clean Re(0001) surface with adsorbed CH3CO2H, coverage 0.95 per nm², intact by rev-vdW-DF2 (remark: at best metastable, as a reacted form is lower in r2SCAN+rVV10) => shortest O-Re bond length between adsorbate and surface 2.19 angstrom